Simulation summary

The etch step (*O)2SiF(OH) + HF(g) + NH3(g) → (*O)SiF2(OH) + *OH + NH3(g) (HF breaking the Si-O back bond, with NH3 as the proton's relay) on α-quartz SiO2(0001) with 9.7 geminal silanols per nm² (1.44 nm² cell) was studied in ωB97M-V//r²SCAN+rVV10 (remark: not checked against measurements), where its reaction energy (from the separated reactants to the separated products) equals -0.33 eV, its reaction energy (from the separated reactants to the adsorbed products, before desorption) equals -0.38 eV and its desorption energy of the gaseous product equals 0.05 eV.